Calculated properties

Compound	Symmetry	Case	Method	Remark	Result
Pb5CdS6	C2/m	(010) surface, 6.2 Å film	r2SCAN meta-GGA	doubtful	workfunction 4.32 eV
Ti3PtSi4	No. 6	-	DFT (PBEsol)	-	D(E) averaged from about 0.4 eV below to about 0.4 eV above EF 0.619 states/eV per atom
Sb6S2Te7	No. 2	neutral vacant Sb site (Vac_{Sb}) (next to 2 S and 4 Te), 30-atom cell, μi = μi(pure element)	rVV10	doubtful	E_f 1.17 eV
MgCd3SeSTe2	No. 8	-	DFT-LDA	doubtful: it includes the strain energy of another functional's geometry	ΔH_mix relative to MgCd3S2Te2 (Cm) and MgCd3Se2Te2 (Cm) -1.385 meV atom⁻¹
Ti4Fe5Al	No. 123	neutral vacant Al site (Vac_{Al}), 40-atom supercell	r2SCAN meta-GGA	-	D(E) averaged from about 0.4 eV below to about 0.4 eV above EF 0.494 states/eV per atom; spin polarisation in the vicinity of the Fermi level -16.55 %; net magnetic moment of the simulation cell (spin only) 9.702 μ_B; maximum atom-resolved spin moment 1.871 μ_B
NaAlF4(110)	No. 63	film 10.6 angstroms in thickness	r2SCAN meta-GGA	-	surface formation energy 0.68 J m⁻²
Pb2Ca2SbBiS	No. 107	-	DFT-LDA	-	hole conductivity effective mass (directional harmonic mean) 0.209 m₀
Y6NiSi2	P-62m	-	DFT (PBEsol)	-	D(E) averaged from about 0.4 eV below to about 0.4 eV above EF 1.236 states/eV per atom; G_VRH 28.17 GPa; Young's modulus E in the Hill approximation 74.21 GPa; elastic constant C11 99.09 GPa; elastic constant C12 58.82 GPa; elastic constant C13 51.10 GPa
Sr3Sc4O9	R3	K substituting for Sr (site 3 of 3), 1 in 6	HISS	doubtful	calculated maximum gap around the Fermi energy 4.188 eV; calculated highest occupied to lowest unoccupied eigenvalue gap 0.049 eV; net magnetic moment of the simulation cell (spin only) 1 μ_B; maximum atom-resolved spin moment 0.349 μ_B
Ti2TaAl9(100)	No. 12	film 6.8 angstroms in thickness	PET-MAD-S 1.6 (machine-learned potential)	-	surface formation energy 1.67 J m⁻²
L21 ScPd2Ga(110)	-	film 6.7 angstroms in thickness	HSE06 hybrid DFT	-	workfunction 4.13 eV
M'-type GdTaO4	-	-	vdW-DF2	-	maximum atom-resolved spin moment 6.758 μ_B
In4Ga3P6As	Cm	neutral In vacancy (site 2 of 4), 42-atom cell	DFT (PBEsol)	doubtful	net magnetic moment of the simulation cell (spin only) 0.944 μ_B
Fr2AgAuCl6(100)	No. 139	film 7.2 angstroms in thickness	r2SCAN meta-GGA	-	electron affinity 5.06 eV
In3Al2PSb4(010)	No. 8	film 6.6 angstroms in thickness	DFT (PBEsol)	-	ionization potential (IP) 4.84 eV
AlHfNbO6	P42nm	-	DFT (PBEsol)	without LO-TO splitting	maximum zone-center phonon frequency (no LO-TO splitting) 816 cm-1